Calculated properties

[MS1] Ca-La-Au-Sn compound CaLaAuSn [F-43m], neutral antisite gold on the lanthanum sublattice (AuLa), calculated in a cell of 32 atoms: calculated occupied-unoccupied gap = 0.000 eV
[MS-PBEl] magnesium nickel boride Mg2Ni3B [R-3m], aluminum-on-nickel substitution (AlNi), 1-in-12 replacement (remark: doubtful: it includes the strain energy of another functional's geometry): substitution energy = 0.06 eV
[PBEsol] LaZn3Si [I4mm], (100) surface, 8.3 Å film: density of states within about 0.2 eV of the Fermi energy = 0.618 states/eV per atom
[OFR2] Ti6PdAu [Pm-3], neutral Pd vacancy, 32-atom cell, from the pure elements (remark: doubtful: it includes the strain energy of another functional's geometry): E_form = 4.14 eV